Calculated properties

| crystal | symmetry | case | functional | remark | result |
|---|---|---|---|---|---|
| Ru(0001), with a quarter layer of O in hcp hollows (2×2) | - | reaction RuCp2 → Ru(C5H5)* + C5H5* (dissociative adsorption), 1.01 nm² cell | rev-vdW-DF2//r2SCAN+rVV10 | r2SCAN+rVV10 missed its lab check on barriers; a higher saddle may lie on the way; the saddle covers only part of the step | activation barrier from the adsorbed state 0.88 eV; TS energy vs. separated reactants 0.01 eV; ΔE‡_rev 0.72 eV; ΔE‡_overall, largest rise from any state to a subsequent one 0.88 eV |
| NbSi2 | P6222 | 0.2 at.% excess Si | PBEsol + transition-state theory with r2SCAN vibrations | the same calculation in r2SCAN missed its lab check on diffusion in compounds; a lower path may exist | activation energy for net-transport (non-tracer) diffusion of Nb along the c axis at 300 °C 4.23 eV; log10 of the mass-transport (non-tracer) diffusion coefficient of Nb along the c axis in cm²/s at 100 °C -61.2; log10 of the mass-transport (non-tracer) diffusion coefficient of Nb along the c axis in cm²/s at 300 °C -41.3; log10 of the mass-transport (non-tracer) diffusion coefficient of Nb along the c axis in cm²/s at 400 °C -35.7 |
| Si(NH₂)₃(NHCH₃) + H₂O reaction yielding CH₃(NH₂) + Si(OH)(NH₂)₃ in water | - | undissociated molecules at 1 mol/L in pure water, no explicit solvent | r2SCAN-D4/SMD//B3LYP-D4 | checked against only a few measurements | free-energy change ΔG from reactants to products at 25 °C -59.4 kJ/mol |
| H-free a-SiO_xC_y with 9 at.% C (cell composition Si₄₂C₁₀O₆₄) | - | reaction Si-O + H2O → Si-OH + H-O of one molecule with one Si-O bond, at one 1.61 Å bond picked as typical, with the attacked Si bonded to 4 O, and the leaving O to 2 Si at an angle of 129° to the bond, in the product | r2SCAN+rVV10 | the glass is a bond-switching model; the attacked bond doesn't fully break | distance between the attacked Si and the leaving O 2.04 Å; separation between the Si under attack and the incoming molecule's O 1.64 Å; d(O_molecule–H_transferred) 3.32 Å; O(leaving)–H(transferred) distance 0.99 Å |
| second transition state in the aqueous cleavage of the Si-O bond of Si(OH)3-OC2H5 (a cluster model of deposited SiO2) by HF2⁻ | - | 3 further explicit waters, etchant at 1 mol/L, associative path; at this point: 2 H transfers | ωB97M-V/SMD//B3LYP-D4 | - | WBI of the Si–O bond to the leaving group 0.47; intrinsic atomic orbital (IAO) charge on the Si center 1.90 e; IAO partial charge of the leaving oxygen atom -0.64 e |
| Al₂O₃ on In₀.₅Ga₀.₅As(001) with cation termination | - | In atom (bonded to 3 As at 2.57 to 2.58 Å; 3.1 Å from the defect's centre; 3.7 Å into the In0.5Ga0.5As from the interface) at an As vacancy (charge +1; 1.9 Å into the In0.5Ga0.5As from the interface) in a stack | PBEsol ΔSCF on HSE06 geometries | atoms' shifts narrowly missed their lab check; one small model of the interface; the alloy is an ordered stand-in | In 3d chemical shift due to final-state effects, relative to the same atom in the defect-free system -0.05 eV |
| monoclinic HfO2(010) between W(110) electrodes with 5.6 more O per nm² | - | Hf atom (bonded to 7 O at 2.00 to 2.30 Å; bonded to the added O; 2.7 Å into the monoclinic HfO2(010) from the electrode's outer plane) at interstitial O (1.5 Å into the monoclinic HfO2(010) from the electrode's outer plane) in a stack | PBEsol ΔSCF on r2SCAN geometries | atoms' shifts narrowly missed their lab check; one small model of the interface; a final state screened by an electron from the metal, up to 1 eV under the poorly screened one; the oxide's binding energies are probably too high | Fermi-referenced Hf 4f binding energy of the solid minus the vacuum-referenced value for HfF₄ gas -9.08 eV |
| α-cristobalite SiO₂(101) surface with 4.9 single silanols/nm² | - | etch step (*O)SiF3 + H2S(g) → *OH + SiF3(SH)(g) (H2S breaking the last Si-O back bond; once the site has reacted with 2 HF), 1.63 nm² cell | HSE06-D3(BJ)//r2SCAN+rVV10 | r2SCAN+rVV10 missed its lab check on barriers | energy barrier from the adsorbed reactants to the transition state 1.90 eV; ETS (relative to separated reactants) 1.41 eV; activation energy of the reverse reaction starting from the adsorbed products 1.20 eV |
| wurtzite GaN with 16.7% Lu on the cation sublattice | - | stress-free, one quasi-random Ga40Lu8N48 cell, lowest unconstrained path found for polarization reversal in 48 formula units | DFT (LDA) | not checked against measurements | ferroelectric switching barrier 99.8 meV per formula unit |
| restructured a-Al₂O₃ with OH groups after adsorption of 3.6 HCl molecules per nm² | - | removal of one surface atom as H2O(g), 1.11 nm² cell | RPBE//r2SCAN+rVV10 | not checked against measurements; a rebuilt layer, which a real surface needn't reach; an upper bound; one patch of a glass that a learned potential made | E_rem, lowest value among the sites found, any ligands sourced from the surface 0.59 eV |
| an extra Ga atom in hydrogenated amorphous silicon nitride (SiN:H) with 20% H | - | Fermi level at mid-gap | DFT (r2SCAN) | not checked against measurements; the glass is a bond-switching model; the guest binds to a flaw of the glass in some cells | energetically favoured charge state 1 e |
| β-NiH | - | r2SCAN structure | r2SCAN + Boltzmann transport with a constant mean free path | this method missed its lab check | effective carrier density derived from the magnitude of the averaged Hall coefficient at 295 K 26.8 ×10²² cm⁻³; μH(295 K) per nm of mean free path 0.336 cm²/(V s) |
| the product complex of the gas-phase silylation GaF3 + Si2H6 → Ga(SiH3)F2 + SiH3F | - | singlet | ωB97M-V//ωB97X-D3(BJ) | not checked against measurements | H − H(separated reactants) at 298 K -145.0 kJ/mol |
| the gas-phase dissociation FCO → CF + O | - | - | B2GP-PLYP-D3(BJ)//ωB97X-D3(BJ) | not checked against measurements | D_0 6.86 eV |
| an O vacancy with added 2 H near the interface of orthorhombic Hf0.5Zr0.5O2(100) on amorphous SiO2 | - | 0.7 Å into the orthorhombic Hf0.5Zr0.5O2 from interface 1 | HISS | one site in one model; the passivant doesn't stay bonded at the defect; its depth differs with its charge; not checked against measurements | binding energy (positive if bound) relative to 2 free H atoms (Fermi level at the VBM of orthorhombic Hf0.5Zr0.5O2) 11.76 eV; binding energy (positive if bound) relative to 2 free H atoms (Fermi level at mid-gap of orthorhombic Hf0.5Zr0.5O2) 5.31 eV |
| Si-Si cleavage reaction between F⁻(aq) and the Si(SiH₃)(OH)₂-SiH₃ cluster model of silicon | - | 3 further explicit waters, etchant at 1 mol/L, associative path | PBE0-D3(BJ)/SMD//B3LYP-D4 | this method missed its lab check | G(reactant complex) − G(separated reactants) at 25 °C 10.4 kJ/mol; Gibbs free energy of the first transition state (Si-F bond formation) relative to the separated reactants at 25 °C 45.7 kJ/mol; free energy of intermediate 1 (adduct) at 25 °C with respect to the separated reactants 33.1 kJ/mol; free energy of the Si–Si cleavage transition state TS2 at 25 °C relative to the reactants at infinite separation 48.8 kJ/mol; second-intermediate free energy referenced to the free reactants (bond broken, entering group bonded to the centre, 25 °C) 25.5 kJ/mol; free energy of the H-transfer transition state TS3 relative to the isolated reactants at 25 °C 25.1 kJ/mol |
| dissociation step AlH₂(N(CH₃)₃)(ad) → AlH₂(ad) + N(CH₃)₃(ad) on the W(110) slab | - | - | optB88-vdW//rev-vdW-DF2 | this method puts whole depositions too far uphill | reaction energy for separately adsorbed reactants and products 0.43 eV |
| Si(110) with all other surface sites terminated by H | - | reaction Si2H5* + H* → SiH2* + SiH4(g) (elimination from an adsorbed fragment; the group's SiH3 leaves with the other site's H, and its Si atom bonds to that site) at two bonded surface atoms (Ge-Si2H5 and Ge-H), 1.25 nm² cell | r2SCAN+rVV10 | its k-points omit Γ, so the gap may be too wide | energy of the slab's highest occupied state with respect to vacuum prior to reaction -5.29 eV; lowest unoccupied energy level of the starting slab with respect to vacuum -3.25 eV; slab HOMO energy vs. vacuum after reaction (any gas-phase product removed) -4.94 eV |
| AlN | - | B(Al)–Hᵢ pair, charge +1 | DFT (r2SCAN) | such values missed their lab check, which had only other elements | initial-state Al 2p BE shift vs. the perfect crystal (avg. of 2 atoms, 3.4 Å from defect center) 0.63 eV |
| L12 Pt₃Ag | - | - | r2SCAN+SOC + Boltzmann transport | the same calculation in r2SCAN missed its lab check | resistivity due to electron-phonon scattering at 295 K 13.6 micro-ohm cm; resistivity due to electron-phonon scattering at 373 K 17.2 micro-ohm cm; resistivity due to electron-phonon scattering at 673 K 30.1 micro-ohm cm |
| H-covered Si(001)-2×1, strained by −1.5% in its plane | - | reaction BH3(g) + H* → BH2* + H2(g) (exchange with a surface group; the two bonds swap partners) at a surface Si atom, 2.29 nm² cell | r2SCAN+rVV10 | not checked against measurements; a higher saddle may lie on the way; no saddle was found | activation barrier from the adsorbed state 0.82 eV |
| TiN | Fm-3m | Pt migration by the interstitial mechanism | DFT (r2SCAN) | not checked against measurements | migration barrier in all three dimensions 0.57 eV; transition-state solution energy of Pt, highest saddle, vs. elemental bulk Pt 11.63 eV; energy of the true interstitial relative to the lowest-energy configuration, in which it occupies a host site 0.24 eV; migration barrier for purely interstitial diffusion, without occupying a host lattice site 0.33 eV |
| SiBr₄/NiAl(110), clean surface | - | coverage 1.08 per nm², reacted: split into SiBr3 (on Al and Ni) and Br (on Al and Ni), 1 Br-Si bond opened | vdW-DF2 | the same calculation in r2SCAN+rVV10 missed its lab check; other products may be lower | reactive chemisorption energy, gas-phase reference (negative = exothermic) -1.20 eV |
| Hf₀.₅Zr₀.₅O₂ (polar orthorhombic Pca2₁) doped with Zn on 3.12% of the cation sublattice and charge-balanced by vacancies on 1.56% of O sites | - | stress-free, one quasi-random Zr16Hf15ZnO63 cell, single domain, axis 1 the long one and 3 along the polarization as counted from fluorite | DFT (PBEsol) | not checked against measurements | piezoelectric charge coefficient (d33) -1.9 pm/V; piezoelectric charge coefficient (d31) -2.5 pm/V; piezoelectric charge coefficient (d32) -2.8 pm/V; piezoelectric charge coefficient (d15) -2.6 pm/V; piezoelectric charge coefficient (d24) 8.8 pm/V; effective d33,f of a film clamped by its substrate, along c -3.55 pm/V |
| Mg/Ti co-substituted wurtzite AlN with cation-site fractions of 4.17% Mg and 4.17% Ti | - | stress-free, one quasi-random Al44Mg2Ti2N48 cell | r2SCAN+rVV10 | - | average effective coordination number of N 4.0; mean bond distance of N to its bonded neighbours 1.895 Å |
| 4H-SiC | P6₃mc | Ga(Si)–Hᵢ pair, 4H polytype, charge 0, C1 symmetry, local vibrational mode: the 3rd highest of 3, a bend or wag of H across its bond to C, in a phonon gap | HSE06 at r2SCAN's lattice | its lab check passed, but had no case like this | ν_harm 669 1/cm |
| polar orthorhombic (Pca21) ZrO2 with Y on 6.25% of the cation sites, Sc on 6.25% of the cation sites and compensating vacancies on 3.12% of the O sites | - | stress-free, one quasi-random Zr28Y2Sc2O62 cell, single domain, axis 1 the long one and 3 along the polarization as counted from fluorite | hybrid DFT (HSE06) | not checked against measurements; a more distorted form of the stress-free polar phase is lower | elastic stiffness coefficient c44 (Voigt notation) 73 GPa; elastic stiffness coefficient c55 (Voigt notation) 61 GPa; elastic stiffness coefficient c66 (Voigt notation) 95 GPa |
| C₂H₆/GaN(10-10), clean surface | - | coverage 1.01 per nm², intact | HSE06-D3//r2SCAN+rVV10 | not checked against measurements | adsorption energy, negative when adsorption is favourable -0.45 eV |
| gas-phase dissociative electron attachment e⁻ + TiCl3(NMe2) → TiCl3 + NMe2⁻ | - | - | ωB97M-V//ωB97X-D3(BJ) | not checked against measurements | minimum energy thermochemically required for the reaction at 0 K 2.43 eV |
| reactant complex (RC) for MoO₂Br₂ + SiH₃OH → MoO₂(OSiH₃)Br + HBr in the gas phase | - | singlet; second reactant: a molecular model of a lone silanol, in its smallest model; surface modeled: silica | PBE0-D3(BJ)//ωB97X-D3(BJ) | not checked against measurements | H − H(separated reactants) at 298 K -28.8 kJ/mol |
| gas-phase reaction Al(EtCp)(CH3)2 → AlH(CH3)2 + cyclo[C(CHCH3)CHCHCHCH] | - | - | rev-vdW-DF2//PBE0-D3(BJ) | the same calculation in ωB97M-V missed its lab check | molar enthalpy of reaction at 298 K 156.5 kJ/mol |
| perovskite SrTiO3 with 3 Ba for Sr in 4 formula units | - | lowest arrangement found, (111) film at -2% biaxial strain, space group Pm, pseudocubic axes a ≤ b ≤ c | DFT (LDA) | not checked against measurements; functionals disagree on how polar it is; for one orientation of the dopants; the cell is polar, so this may be a frozen ferroelectric's response; omits the quantum motion that keeps real SrTiO3 non-polar; includes local shifts around the defects | polarization P from ionic displacements and formal charges 8.4 μC cm⁻² |